Formula	Space group	Method	Cell volume per atom [A^3/atom]
tetragonal CaNi9Sn2	P4/mbm	r2SCAN	13.5
orthorhombic C10H18N4O2	P21212	r2SCAN+rVV10	7.7
C10H10Cl5FeN2	Ama2	r2SCAN+rVV10	12.2
monoclinic CsRbAgAs	P21/m	r2SCAN+rVV10	33.8
monoclinic La3Au3Ga	C2/m	r2SCAN	26.0
tetragonal Cs7O2Br3	I4/mmm	r2SCAN+rVV10	39.3
Sr7Ge6	Pnma	r2SCAN	30.4
monoclinic C9H8ClCoN3O3	Cc	r2SCAN+rVV10	10.9